First-principles data

WCrSi4 (Cmmm), (100) surface, 6.7 Å film by PBE (remark: doubtful) → surface energy 2.09 J m-2
VNbO<sub>4</sub>(100) slab (P-42<sub>1</sub>m, No. 113), 7.0 Å thick film by PBEsol → surface energy 1.07 J m-2
NbNiAl2 (I-4m2), (100) surface, 5.7 Å film by PET-OMat-S (machine-learned potential) → surface energy 1.81 J m-2
ordered Ga<sub>0.5</sub>Al<sub>0.5</sub>As<sub>0.5</sub>Sb<sub>0.5</sub>(11-20) slab (R3m, No. 160), 10.5 Å thick film by PBEsol+D3(BJ) (remark: doubtful: it includes the strain energy of another functional's geometry) → surface energy 0.85 J m-2
PtNi3Al4 (Cmmm), (100) surface, 8.7 Å film by MACE-MPA-0 (machine-learned potential) → surface energy 1.93 J m-2
TaVO<sub>5</sub>(010) slab (P2<sub>1</sub>/m, No. 11), 3.7 Å thick film by PBEsol → surface energy 0.52 J m-2
GaAl<sub>2</sub>As<sub>3</sub>(11-20) slab (P3m1, No. 156), 10.1 Å thick film by r2SCAN → surface energy 0.82 J m-2
Nb2WMo (Cmm2), (010) surface, 9.2 Å film by PET-OMAD-S (machine-learned potential) → surface energy 2.68 J m-2
wurtzite LiCl(11-20) slab, 7.9 Å thick film by r2SCAN+D4 (remark: doubtful: it includes the strain energy of another functional's geometry) → surface energy 0.29 J m-2
B1 InN(110) slab, 6.6 Å thick film by optB86b-vdW (remark: doubtful: it includes the strain energy of another functional's geometry) → surface energy 1.70 J m-2
2H-GaSb(11-20) slab, 8.5 Å thick film by SevenNet-0 (machine-learned potential) → surface energy 0.32 J m-2
rock-salt AgCl(001) slab (Fm-3m, No. 225), 5.4 Å thick film by r2SCAN (remark: doubtful: it includes the strain energy of another functional's geometry) → surface energy 0.17 J m-2